* amorphous Zn2SiO4, reaction Si-O + CH3OH → Si-OCH3 + H-O of one molecule with one Si-O bond, at one 1.58 Å bond picked for a low transition state, with the attacked Si bonded to 4 O, and the leaving O to 1 Si and 1 Zn at an angle of 136° to the bond, with the molecule beside it, before it reacts: r2SCAN+rVV10 (remark: a learned potential made the glass; other bonds change too) interatomic distance from the attacked Si center to the O of the reacting molecule 4.59 Å, O(molecule)–H(transferred) distance 0.98 Å, interatomic distance between the departing O and the migrating H 4.48 Å
* hydrogenated amorphous silicon-carbon alloy (a-SiC:H) with 42 at.% H (model composition Si40C44H60), reaction Si-H + CH3OH → Si-OCH3 + H2 of one molecule with one Si-H bond, at one 1.5 Å bond picked for a low transition state and for a low product, with the attacked Si bonded to 1 H and 3 C, and the leaving H to 1 Si, in the product: r2SCAN+rVV10 (remark: the glass is a bond-switching model) interatomic distance from the attacked Si center to the O of the reacting molecule 1.66 Å